First-principles data

When Cd3Mg3P4 (No. 111) is calculated with GGA-PBEsol (remark: doubtful: the gap is so narrow that the bands may be inverted), the hole mass (harmonic mean over directions) is 0.117 m_e. We ran GGA-PBE on AlBa2O6Ta (No. 225) and found that its hole mass (harmonic mean over directions) is 1.169 m_e, its shear modulus (Hill average) is 102.0 GPa, its Young's modulus (Hill average) is 253.1 GPa, its Poisson's ratio (Hill average) is 0.241 and its longitudinal speed of sound in a polycrystal is 6.364 km/s. We ran r²SCAN on SiO2 (P6222) (+2% biaxial strain in the (11-20) plane, other dimensions held) (remark: doubtful) and found that its hole mass (harmonic mean over directions) is 2.767 m_e and its energy relative to the unstrained cell is 10.51 meV/atom. When SnSi3O8 (C2) is calculated with mBJ (remark: doubtful), the hole mass (harmonic mean over directions) is 7.180 m_e.